First-principles data

According to PET-MAD-S 1.6 (machine-learned potential), In₂Ga₄N₃Sb₃ [Cm] has a lowest zone-centre optic mode frequency (negative when imaginary) of -47.84 cm⁻¹.
At the DFT (PBEsol) level, MoZrNa₂O₆ [R3] shows a lowest zone-centre optic mode frequency (negative when imaginary) of 79.06 cm⁻¹.
At the EAM (force field) level, CuNiTi₂ [P2₁/m] shows a lowest zone-centre optic mode frequency (negative when imaginary) of 100.3 cm⁻¹.
According to SevenNet-0 (machine-learned potential), CoTiSi [P-62m] (-0.5% biaxial strain in the (0001) plane) has a lowest zone-centre optic mode frequency (negative when imaginary) of 108.5 cm⁻¹.
At the DFT-LDA level, a free-standing 2D crystal of HfSe₂ (+1.6% uniaxial strain in its plane, at right angles to a shortest lattice vector) shows a lowest zone-centre optic mode frequency (negative when imaginary) of 95.13 cm⁻¹.
At the SevenNet-0 (machine-learned potential) level, Co₉Fe [P-6m2] shows a lowest zone-centre optic mode frequency (negative when imaginary) of 43.82 cm⁻¹.
At the DFT (PBEsol) level, aphthitalite (NaK₃S₂O₈) (+1.2% biaxial strain in the (10-10) plane) shows a lowest zone-centre optic mode frequency (negative when imaginary) of 39.27 cm⁻¹, an average high-frequency dielectric constant of 2.352 and a directionally averaged long-wavelength refractive index of 1.534. In the lab, unstrained NaK3S2O8 (glaserite, P-3m1) shows a refractive index of 1.491 (at 589 nm, in the basal plane, 298 K).
At the PET-OMat-S (machine-learned potential) level, Sn₂HgCa [P4/mmm] shows a lowest zone-centre optic mode frequency (negative when imaginary) of 45.09 cm⁻¹.
According to SevenNet-l3i5 (machine-learned potential), Zr₂CuScO₆ [I-42m] has a lowest zone-centre optic mode frequency (negative when imaginary) of -238.9 cm⁻¹.
At the MACE-MPA-0 (machine-learned potential) level, Pb₅S₂SeTe₂ [I4mm] shows a lowest zone-centre optic mode frequency (negative when imaginary) of -81.02 cm⁻¹.
At the MACE-MPA-0 (machine-learned potential) level, GeSi₁₁ [Pmm2] (+3% uniaxial strain along [010], other dimensions held) shows a lowest zone-centre optic mode frequency (negative when imaginary) of 92.22 cm⁻¹.
At the PBE+D3(BJ) level, NbF₅ [I4/m] (on the lattice of BiF5) shows a lowest zone-centre optic mode frequency (negative when imaginary) of -257.1 cm⁻¹ and an average high-frequency dielectric constant of 2.374.
At the DFT (PBE) level, Cs2CuGaI6 [Fm-3m] shows a lowest zone-centre optic mode frequency (negative when imaginary) of -52.60 cm⁻¹.
According to PET-OMAD-S (machine-learned potential), W₂CGe [R-3m] (remark: doubtful: it relaxed to a cell whose proportions differ from the given one's by over 8%) has a lowest zone-centre optic mode frequency (negative when imaginary) of 66.38 cm⁻¹.
According to PET-OMAD-S (machine-learned potential), Cd₂RbAsS [I-4m2] has a lowest zone-centre optic mode frequency (negative when imaginary) of 15.46 cm⁻¹.
At the DFT (PBEsol) level, ordered Sc₀.₂₅Al₀.₇₅N [Pm-3m] (+3% uniaxial strain along [110]) shows a lowest zone-centre optic mode frequency (negative when imaginary) of 215.3 cm⁻¹ and an average high-frequency dielectric constant of 6.720.
At the GFN1-xTB (tight binding) level, ordered Sn₀.₂₅Ge₀.₁₂₅Si₀.₆₂₅ [Cm] shows a lowest zone-centre optic mode frequency (negative when imaginary) of 21.09 cm⁻¹.
At the PET-MAD-S 1.6 (machine-learned potential) level, Hg₂SnPb₂S₅ [R3m] shows a lowest zone-centre optic mode frequency (negative when imaginary) of -55.69 cm⁻¹.
At the rev-vdW-DF2 level, h-BN [P6₃/mmc] (-2.4% uniaxial strain along [0001], other dimensions held) shows a lowest zone-centre optic mode frequency (negative when imaginary) of 41.27 cm⁻¹.
According to r2SCAN meta-GGA, Hf₃GeO₈ [P-43m] has a lowest zone-centre optic mode frequency (negative when imaginary) of 104.2 cm⁻¹, an average high-frequency dielectric constant of 4.582, a directionally averaged long-wavelength refractive index of 2.141 and an optical birefringence (extraordinary minus ordinary) of 0.000.
According to DFT (PBE), Sn₃Sr₄ [I-43d] has a lowest zone-centre optic mode frequency (negative when imaginary) of 33.00 cm⁻¹.
At the DFT-LDA level, B₂NP [P-6m2] shows a lowest zone-centre optic mode frequency (negative when imaginary) of -211.5 cm⁻¹.
According to DFT-LDA, BiMg [P-6m2] (+1% biaxial strain in the (0001) plane) has a lowest zone-centre optic mode frequency (negative when imaginary) of 121.6 cm⁻¹.
At the DFT (PBE) level, cubic perovskite CsCaF3 [Pm-3m] shows a lowest zone-centre optic mode frequency (negative when imaginary) of 82.95 cm⁻¹, an average high-frequency dielectric constant of 2.309, a directionally averaged long-wavelength refractive index of 1.520 and an optical birefringence (extraordinary minus ordinary) of 0.000.